gaseous ZnH(OiPr), name: hydrido(isopropoxo)zinc
functional: ωB97M-V without VV10//ωB97X-D3(BJ)
remark: not checked against measurements
mean electronic polarisability at zero frequency: 10.1 Å³

alpha-alumina in R-3c, #167, point defect Sr_Al, in the growth that favours it most, with chemical potentials relative to the elements of -5.92 eV for Sr and -6.62 eV for Al
functional: r²SCAN with HSE06 band edges + a polaron self-interaction correction
remark: not converged with the cell's size; not checked against measurements
formation energy E_f of the defect with charge 0 for a Fermi level at the top of the valence band: 5.86 eV

bare W(110), reaction Zr(NMe2)4 → C8H23N4Zr* + H* (by C-H scission; Zr(NMe2)4 = tetrakis(dimethylamido)zirconium) at a full inhibitor layer of aniline (bound by aniline → C6H6N* + ½ H2; 2.0 per nm²), 1.48 nm² cell
functional: rev-vdW-DF2//r²SCAN+rVV10
remark: not checked against measurements; its electronic state is in doubt
activation energy from the adsorbed state: 0.55 eV

the gas-phase reaction Si(CH3)2(N(CH3)2)2 + Si(OH)2(OSiH3)2 → Si(CH3)2(N(CH3)2)(OSi(OH)(OSiH3)2) + HN(CH3)2, second reactant: a molecular model of a geminal silanol; surface modeled: silica
functional: transition-state theory with Eckart tunneling on ωB97M-V//ωB97X-D3(BJ)
remark: not checked against measurements; part of the path wasn't followed, so the barrier may be higher
base-10 logarithm of the limiting high-pressure rate constant k∞ in cm³ molecule⁻¹ s⁻¹ at 100 °C: -21.3
base-10 logarithm of the limiting high-pressure rate constant k∞ in cm³ molecule⁻¹ s⁻¹ at 200 °C: -20.6
base-10 logarithm of the limiting high-pressure rate constant k∞ in cm³ molecule⁻¹ s⁻¹ at 300 °C: -20.2
base-10 logarithm of the limiting high-pressure rate constant k∞ in cm³ molecule⁻¹ s⁻¹ at 400 °C: -19.8

O_Rh defect 4.3 Å below the Rh(111) surface, O relaxes off the site
functional: BEEF-vdW on rescaled rev-vdW-DF2 geometries
remark: the same calculation in rev-vdW-DF2 missed its lab check on pure metals
substitution energy of O for Rh (O referenced to gas-phase H2O minus H2, Rh to solid Rh): 3.67 eV

InGaZnO4 in P2/m, interstitial O, with its cations ordered, net spin 1 μB at charge +1 and 0 μB at charge 0
functional: DD-r²SCAN
remark: such values missed their lab check
vertical emission energy for recombination of a conduction band electron with the defect in charge state +1: 1.22 eV
vertical hole photoionization energy of the defect in charge state +1: 2.87 eV

borophosphosilicate glass with three B and two P to 14 Si (modelled as Si28B6P4O75), one Kr atom, at one cell's bottleneck, in a ring of 7 Si, 1 B, 3 P and 11 O atoms, centred 2.3 Å from the nearest atom of the undisturbed glass, closest contact Kr to O 2.76 Å
functional: rev-vdW-DF2 on r²SCAN+rVV10 geometries
remark: not checked against measurements; the glass is a bond-switching model
permeation barrier (highest point on the lowest-barrier path through the glass, relative to the free gas): 1.10 eV
ETS − E_min for diffusion (TS: highest point of the easiest path through the glass, min: lowest-energy site): 1.28 eV

an extra Cu atom in organosilicate glass (SiCOH) with CH2 as a quarter of its bridges, mean over cells' lowest sites
functional: r²SCAN+rVV10 on r²SCAN geometries
remark: not checked against measurements; the glass is a bond-switching model; an electronic state is unsure; inside a band
(2+/+) level relative to the valence band maximum: -0.70 eV

zinc-blende gallium arsenide, point defect Na_Ga, charge -2, atom: Ga with 4 As at 2.39 to 2.48 Å, 4.0 Å from the defect
functional: HSE06 ΔSCF on r²SCAN geometries
remark: such values missed their lab check, which had only other elements; one k-point can split like atoms by about 0.3 eV
Ga 2p XPS chemical shift relative to the defect-free host: -0.55 eV

iridium(775) slab in Fm-3m, #225, unreconstructed, vicinal to (111)
functional: PBEsol
remark: not checked against measurements
E_surf: 2.89 J/m²

bulk InP (F-43m) in which Bi substitutes for 6.25% of the P (N_Bi = 1.2×10²¹ cm⁻³), periodic array of neutral dopants, at the undoped r2SCAN+rVV10 lattice, no spin-orbit coupling
functional: TASK on r²SCAN geometries
remark: not checked against measurements
dopant-induced VB edge shift (host-core reference): 0.219 eV
unfolded spectral weight of the valence band maximum: 85 %
atom-projected weight of Bi at the valence band edge EV: 15 %
energy shift of the bottom of the conduction band on doping, with the cores of the host atoms lined up: 0.008 eV
unfolded spectral weight of the conduction band minimum: 94 %
Bi contribution to the conduction band minimum: 1.8 %

gas-phase reaction Se(tBu)Cl → SeCl + tBu
functional: PBE0-D3(BJ)
enthalpy of bond dissociation at 298 K: 237.6 kJ/mol
ΔS_rxn at 298 K and 1 bar: 179 J/(mol K)

amorphous indium gallium oxide with an atomic In:Ga ratio of 1:1, H atom (of a hydroxyl; nearest O at 0.980 and 1.88 Å; its O has Ga at 2.06 Å (which has 5 O), In at 2.25 Å (5 O)) at interstitial H (charge -1; as a hydroxyl; nearest metals Ga at 2.5 Å, In at 2.6 Å, Ga at 2.8 Å, In at 3.2 Å and In at 3.3 Å)
functional: LAK on r²SCAN geometries
remark: such values missed their lab check, which had only other elements; a learned potential made the glass; metals trap two of the electrons, and in HSE06 such forms are almost never as stable as charge +1
C_Q(²H): 0.249 MHz
EFG asymmetry parameter η: 0.04

beta-silicon nitride in P6_3/m, #176, point defect O_i, charge 0, atom: N with 1 O at 1.52 Å and 3 Si at 1.78 to 1.87 Å, 1.5 Å from the defect
functional: PBEsol ΔSCF on r²SCAN geometries
remark: such values missed their lab check
N 1s BE shift referenced to the same crystallographic site in the pristine host: 2.27 eV
N 1s core-level binding energy shift relative to the average over N sites in the perfect crystal: 2.37 eV

Os2Al3 in I4/mmm, #139
functional: LAK
remark: not checked against measurements
SF, summed over both spins: 19.0 Å⁻²
vF (Fermi-surface average): 6.17 ×10⁵ m/s
g(EF), electronic density of states per atom at the Fermi level: 0.299 states/(eV atom)

Si-covered Ru(10-11) surface (atomic Si adlayer), 0.93 nm² cell
functional: RPBE//rev-vdW-DF2
E_f per adsorbate at 17.3 nm⁻² (average, referenced to SiH4(g) and H2(g)): -0.82 eV
E_f per adsorbate at 19.4 nm⁻² (average, referenced to SiH4(g) and H2(g)): -0.69 eV

gaseous SeHMe, name: hydrido(methyl)selenium
functional: ωB97M-V//ωB97X-D3(BJ)
ΔE_relax (cation, neutral geometry → cation geometry): -0.02 eV

amorphous mixed oxide of indium, gallium and zinc in the atomic proportions 3:1:2, In atom (bonded to 6 O at 2.14 to 2.45 Å), defect-free, quenched sample 2
functional: LAK on r²SCAN geometries
remark: such values missed their lab check, which had only other elements; a learned potential made the glass
C_Q(¹¹⁵In): 218 MHz

Cu2O(100) with 5.6 bridging OH per nm² (a model of copper's native oxide), inhibitor layer of butanethiol (bound by BuSH + OH* → C4H9S* + H2O), 1.43 nm² cell
functional: optB88-vdW//r²SCAN+rVV10
remark: r2SCAN+rVV10 missed its lab check on layers' densities and losses
reaction energy per newly adsorbed molecule as the surface density rises from 4.2 to 4.9 molecules/nm²: -1.35 eV
reaction energy per newly adsorbed molecule as the surface density rises from 4.9 to 5.6 molecules/nm²: -1.46 eV

5-layer stack of WS2 in AbA BcB AbA BaB CbC stacking, sites lettered from the bottom, anions in capitals
functional: r²SCAN+rVV10
remark: not checked against measurements
VBM at Γ relative to the vacuum level above: -5.254 eV
layer-projected weight of the valence band maximum (VBM) on layer 1 from the bottom: 9 %
layer-projected weight of the valence band maximum (VBM) on layer 2 from the bottom: 36 %
layer-projected weight of the valence band maximum (VBM) on layer 3 from the bottom: 35 %
layer-projected weight of the valence band maximum (VBM) on layer 4 from the bottom: 17 %
layer-projected weight of the valence band maximum (VBM) on layer 5 from the bottom: 3 %

zirconium trialuminide in Pm-3m, #221, Al on Zr's site paired with one Zr vacancy
functional: PBEsol + transition-state theory with r²SCAN vibrations
remark: the same calculation in r2SCAN missed its lab check on diffusion in compounds
log10 Dd (Dd in cm²/s, diffusivity of the defect itself, T = 300 °C): -29.9

reaction of H3O⁺(aq) with the GaAs model cluster GaCl2(H2O)-AsH2 that hydrolyzes the Ga–As bond, 3 further explicit waters, etchant at 1 mol/L, hydrolysis
functional: PBE0-D3(BJ)/SMD//B3LYP-D4
remark: this method missed its lab check; in ωB97M-V/SMD it lies below a neighboring minimum, so is no barrier from that side; includes the metal's uptake of water; the metal may hold too few waters
ΔG of TS2 vs. separated reactants (Ga–As cleavage, 25 °C): 33.8 kJ/mol

bare monoclinic HfO2(001) substrate, ordered monolayer of the sulfonic acid C12H26O3S (R-SO3H → RSO3* + H*, R = dodecyl, H* on a surface anion), 3.79 molecules per nm², 1 per cell
functional: rev-vdW-DF2
remark: this kind of calculation missed its lab check; such tilts were far too large
chain tilt angle from the surface normal: 48 °

wurtzite beryllium oxide, F_O–H_i, charge 0, atom: F with 2 Be at 1.55 to 1.56 Å, part of the defect
functional: HSE06 ΔSCF on r²SCAN geometries
remark: such values missed their lab check, which had only other elements
F 1s BE shift referenced to the fluorine-on-oxygen defect with charge +1: -2.13 eV